Formula & Space group & System & Method & Remark & net spin moment [μB/atom] \\
\hline
Cl$_5$NiRb$_2$ & I4mm, tetragonal & (100) facet, 10.5 Å film & vdW-DF2 & - & 0.12 \\
α-diiron trioxide & - & (11-20) facet, 9.4 Å film & r²SCAN & - & 1.80 \\
CoK$_2$Pd$_2$S$_4$ & Fmmm, orthorhombic & (110) facet, 7.9 Å film & GGA-PBEsol & - & 0.26 \\
ErFS & P4/nmm, tetragonal & - & v2-sregTM & not the ground state & 0.99 \\